Simulation summary

Within ωB97X-D3(BJ), gaseous Zr(OMe)3(OSiMe3)⁺ (doublet, cation of: trimethoxo(trimethylsiloxo)zirconium) is found to have a minimum center–ligand bond length r(Zr–O) of 1.898 Å, a longest Zr(center)–O(ligand) distance of 2.062 Å, a min ∠O-Zr-O of 101 ° and a maximum O-Zr-O angle of 113 °.